Calculated properties

Formula; Case; Theory; Remark; Result
unsupported (001) nanosheet comprising 6 cationic layers of m-ZrO2 (P21/c); 2×1 cell, bare, doped with 1 Si for Zr per 54 Å² cell, dopants in the outermost cation layer; r²SCAN+rVV10; not checked against measurements; "dissolution energy of SiO2 (α-cristobalite) with formation of monoclinic ZrO2 -0.764 eV per Si; change in vacuum-level discontinuity on dopant incorporation (surface near the dopants minus remote surface) -0.24 eV"
unsupported 6-cation-layer Hf0.5Zr0.5O2 (101) slab cleaved from the tetragonal P42/nmc phase; indexed on a 3.6 × 3.6 × 5.2 Å cell, Hf and Zr in alternate planes, bare, doped with 1 Si for Hf per 45 Å² cell, dopants in the outermost cation layer; LDA on r²SCAN+rVV10 geometries; "not checked against measurements; the doped film is only metastable"; "dissolution energy of SiO2 (α-cristobalite) with formation of monoclinic HfO2 0.564 eV per Si; change in vacuum-level discontinuity on dopant incorporation (surface near the dopants minus remote surface) 0.09 eV"